First-principles data

CSiO4 [Imm2]
functional: TPSS
mean atomic volume: 12.6 Å3/atom